crystal; symmetry; case; functional; ionisation energy [eV]
orthorhombic Y3SbO7 (110) surface; #63; terminated by a half-occupied layer of O, with 3 O beneath, from the bulk band edges; HSE06; 7.78
tetragonal MgCd2ZnTe4 (102) surface; #82; Te-terminated, with MgCd2ZnTe3 beneath, from the bulk band edges; r2SCAN+rVV10; 5.66